HSE06 run on Ge3Si7 (Imm2) finished: CBM effective mass = 0.26 m_e
r2SCAN run on Sn2GeSi (P-4m2, no. 115) (remark: doubtful: the gap is so narrow that the bands may be inverted) finished: CBM effective mass = 0.02 m_e
r2SCAN run on ScAl5N6 (P3m1) finished: lattice constant a = 3.163 Å, length of lattice vector c = 15.27 Å, mass density = 3.310 g/cm³, avg. NN distance rNN = 1.907 Å
HSE06 run on Sc5Co4Ni (P4/mmm) (remark: without LO-TO splitting) finished: highest-frequency Γ mode without LO–TO splitting = 278 1/cm
PET-MAD-S 1.6 (machine-learned potential) run on TiTaWRu3 (P3m1) finished: frequency of the lowest Γ-point optical mode (negative values denote imaginary frequencies) = 92.08 1/cm
HISS run on PbSnSeTe (R-3m, no. 166) finished: calculated direct band gap = 0.418 eV
r2SCAN+SOC run on Pd5Ge (R32, no. 155) finished: near-Fermi-level density of states (DOS, window half-width ≈ 0.2 eV) = 0.679 states/eV per atom
r2SCAN run on SrLaAuSTe2 (Cmcm) (remark: doubtful) finished: average high-frequency dielectric constant = 8.372, long-wavelength refractive index n∞ averaged over polarisation directions = 2.893
PET-MAD-S 1.6 (machine-learned potential) run on Cd4S3Se (Pmm2, no. 25) finished: frequency of the lowest Γ-point optical mode (negative values denote imaginary frequencies) = 38.42 1/cm, directionally averaged lattice thermal conductivity κL at room temperature = 7.802 W/m·K, lattice thermal conductivity (κxx + κyy + κzz)/3 at room temperature with one isotope per element = 8.003 W/m·K
TM run on ScInCdAl (Pmmm, no. 47) finished: calculated electronic band gap = 0.00 eV
LDA run on Y2InCu3 (P4mm, no. 99) (remark: doubtful: it includes the strain energy of another functional's geometry) finished: heat of formation = -0.18 eV/atom
PET-MAD-S 1.6+D3(BJ) (machine-learned potential) run on Mg2SeTe (P3m1) finished: heat of formation = -1.24 eV/atom
r2SCAN run on Ba2CaS3 (Immm) (remark: without LO-TO splitting) finished: highest-frequency Γ mode without LO–TO splitting = 230 1/cm
PBEsol run on CdSiBr6 (R-3) (remark: without LO-TO splitting) finished: highest-frequency Γ mode without LO–TO splitting = 306 1/cm
HSE06 run on Ca4SbAs (P4/mmm, no. 123) finished: elastic tensor component C33 = 89.08 GPa, elastic tensor component C44 = 16.80 GPa, ν_VRH = 0.250, isotropic aggregate VP = 4.713 km s⁻¹, vt (polycrystal) = 2.723 km s⁻¹, elastic-constant Debye temperature TD = 286.5 K
PBEsol+DMFT run on NbCo2Sn (Fm-3m, no. 225) finished: largest long-lived d-shell local moment in the paramagnetic state = 0.594 Bohr magnetons, largest instantaneous d-shell magnetic moment = 1.705 Bohr magnetons, mass enhancement factor = 1.938